DFT results

In6AsP2Sb3 (P31m, #157) by DFT-PBE -> E_form -0.13 eV/atom
HgInAlO4 (mercury indium aluminum oxide) (R3m, #160) by MACE-MPA-0 (machine-learned potential) -> E_form -1.77 eV/atom
Hf2SnSiO8 (Pm) by DFT-PBEsol -> E_form -2.79 eV/atom
TiSnSi8C10 (Pm) by MACE-MPA-0+D3(BJ) (machine-learned potential) -> E_form -0.14 eV/atom
Sb2Se3 (Pnma, #62), atomically thin sheet, 1 monolayer by vdW-DF-cx (remark: doubtful: it includes the strain energy of another functional's geometry) -> E_form -0.15 eV/atom
C40 TaSi2 by DFT (LDA) -> E_form -0.56 eV/atom; vs experimental value: formation enthalpy -119.2 kJ/mol, or -0.4118 eV/atom (298 K)
Hf3Zr2N5 (hafnium zirconium nitride) (R-3m, #166) by DFT-PBE -> E_form -1.76 eV/atom
ScInN2 (scandium indium nitride) (P3m1, #156) by DFT-PBE -> E_form -0.79 eV/atom
BaNiS2 (barium nickel sulfide) (P4/nmm, #129) by DFT-PBE (remark: doubtful: it includes the strain energy of another functional's geometry) -> E_form -1.19 eV/atom
Cd2ZnSSe2 (I-4m2) by r2SCAN+D3(BJ) -> E_form -0.79 eV/atom
RbNiCl3 (rubidium nickel chloride) (P63/mmc, #194) by DFT (LDA) (remark: doubtful: it includes the strain energy of another functional's geometry) -> E_form -1.35 eV/atom
Y2ScAlO6 (R3) by DFT (LDA) (remark: doubtful: it includes the strain energy of another functional's geometry) -> E_form -3.71 eV/atom
Cs2MnS2 (cesium manganese sulfide) (Ibam, #72) by DFT-PBE -> E_form -0.97 eV/atom
PdZnAl4 (I422) by DFT-PBE -> E_form -0.28 eV/atom
HfTiSn2O8 (P3m1) by DFT-PBE -> E_form -2.18 eV/atom
HfZrTi2Si3Ge (Pm) by WC -> E_form -0.83 eV/atom
Hf2S2SeTe (Pm) by PET-OMat-S (machine-learned potential) (remark: doubtful: it includes the strain energy of another functional's geometry) -> E_form -1.32 eV/atom
BiSeI (Pnma, #62) by AM05 (remark: doubtful: it relaxed to a cell whose proportions differ from the given one's by over 8%) -> E_form -0.47 eV/atom; vs experimental value: formation enthalpy -27.2 kcal/mol (vapour pressure measurement)
Na-Bi compound NaBi (P4/mmm, #123) by DFT-PBEsol -> E_form -0.31 eV/atom; vs experimental value: formation enthalpy -15.6 kcal/mol, or -0.338 eV/atom (298 K)
CaZnCd2O4 (calcium zinc cadmium oxide) (P-42m, #111) by MACE-MPA-0 (machine-learned potential) -> E_form -1.69 eV/atom
CdSiO3 (Cm, #8) by DFT-PBE -> E_form -1.80 eV/atom; vs experimental value: CdSiO3 (phase not stated): formation enthalpy -1189 kJ/mol (298 K)
RuZrSrBaO6 (Pmmm, #47) by DFT (LDA) (remark: doubtful: it includes the strain energy of another functional's geometry) -> E_form -2.93 eV/atom
B3C6PN2 (P1, #1) by DFT-PBE (remark: doubtful: it includes the strain energy of another functional's geometry) -> E_form -0.01 eV/atom
Ti3Ta3Al2C4 (titanium tantalum aluminum carbide) (P3m1, #156) by DFT (LDA) (remark: doubtful: it includes the strain energy of another functional's geometry) -> E_form -0.75 eV/atom
Hf3ZrSn4Te16 (hafnium zirconium tin telluride), atomically thin sheet by PET-OMat-S (machine-learned potential) -> E_form -0.46 eV/atom
CuPt-ordered Ga2PAs by PET-OMat-S (machine-learned potential) -> E_form -0.37 eV/atom
CsK2GaCl6 (cesium potassium gallium chloride) (Fm-3m, #225) by DFT-PBEsol -> E_form -1.61 eV/atom
GeSi2N4 (I-42d) by DFT-PBE -> E_form -0.76 eV/atom
WMo3N2 (tungsten molybdenum nitride) (Imm2, #44) by MACE-MPA-0 (machine-learned potential) -> E_form -0.24 eV/atom
RbHg4As3 (rubidium mercury arsenide) (P4/mmm, #123) by LAK (remark: doubtful: it includes the strain energy of another functional's geometry) -> E_form 0.15 eV/atom
Zn2HfO4 (zinc hafnium oxide) (Fd-3m, #227) by MACE-MPA-0 (machine-learned potential) -> E_form -2.29 eV/atom
CuInHfO4 (copper indium hafnium oxide) (Imma, #74) by DFT-r2SCAN (remark: doubtful: a reported test of magnetic order or of stability may not show what is said of it) -> E_form -2.26 eV/atom